Computed values

With r²SCAN, we obtain for an O atom (bonded to 1 In and 2 Ga; 3.01 Å from the defect) at interstitial H (charge -1; as a hydroxyl; nearest metals Zn at 2.6 Å, In at 2.6 Å, In at 2.7 Å, Ga at 3.0 Å and In at 3.4 Å) in amorphous InGaZnO4 (cooled at 270 K/ps) (remark: such values missed their lab check; a learned potential made the glass; metals trap two of the electrons, and in HSE06 such forms are almost never as stable as charge +1) a ¹⁷O quadrupolar coupling constant C_Q of 5.06 MHz and an electric field gradient asymmetry parameter of 0.61.